a-InGaZnO (In:Ga:Zn = 3:2:1) with one O atom replaced by Cl, at an O site originally bonded to Ga at 1.86 Å, Ga at 1.95 Å, In at 2.15 Å by DFT (r2SCAN) (remark: a learned potential made the glass; not checked against measurements; one site in one model; includes a lasting rearrangement of the glass; in a larger cell the conduction band may take its electrons) => transition level below conduction band (+1/-1) -1.35 eV
O interstitial defect in amorphous InGaZnO4, at a site where it rests at charge 0 as a peroxide ion, with O bonded to Zn at 1.95 Å, Zn at 2.06 Å, and O bonded to Ga at 1.90 Å, In at 2.32 Å by hybrid DFT (HSE06) (remark: a learned potential made the glass; not checked against measurements, and a related check on crystals missed; the RPA puts such levels lower in energy; one site in one model) => transition level below conduction band (0/-2) 0.73 eV
a-InGaZnO (In:Ga:Zn = 2:1:3) with one O atom replaced by N, at an O site originally bonded to Zn at 1.88 Å, Zn at 1.92 Å, In at 2.04 Å by DFT (r2SCAN) (remark: a learned potential made the glass; not checked against measurements, and a related check on crystals missed; the RPA puts such levels lower in energy; one site in one model; includes a lasting rearrangement of the glass) => transition level below conduction band (+1/-1) -0.20 eV
molecular O2 interstitial defect in amorphous InGaO (In/Ga = 1/1), at a site beside a void where it rests at charge 0 as a triplet O2 molecule, with O bonded to no metal, and O bonded to no metal by DD-PBE0 (remark: a learned potential made the glass; not checked against measurements, and a related check on crystals missed; one site in one model; includes a lasting rearrangement of the glass) => transition level below conduction band (0/-2) 1.07 eV, transition level below conduction band (-1/-2) 1.44 eV